| compound | space group | system | theory | remark | me* [m_e] |
|---|---|---|---|---|---|
| NaLiMnI3Br | No. 1 | - | r2SCAN+rVV10 | doubtful | 3.94 |
| SrAgSbSe3 | No. 11 | - | HSE06 hybrid DFT | - | 0.24 |
| TeSe2 | No. 5 | 2D slab, 2 layers | rVV10 | - | 0.36 |
| Zn2Y3InGe2N8 | C2 | - | DFT (PBEsol) | - | 0.24 |
| HgAlGaTe2Se2 | P1 | - | DFT-LDA | - | 0.12 |
| KPb2C2O6F | No. 194 | 2D slab, 1 layer | r2SCAN+rVV10 | - | 1.47 |
| KPdH (potassium palladium hydride) | No. 63 | - | DFT-LDA | - | 0.46 |
| ordered ZnAl1.5In0.5SiN4 | No. 5 | - | SG4 | - | 0.28 |